compound, system, functional, remark, ΔE_seg of the lowest-energy segregation site vs. the most stable bulk Cu site (negative = favourable) [eV]
Ti at the Σ17 (410)[001] symmetric tilt grain boundary in fcc Cu, number of solute atoms per unit GB area = 1.26 nm⁻², r²SCAN, this method missed its lab check, -0.84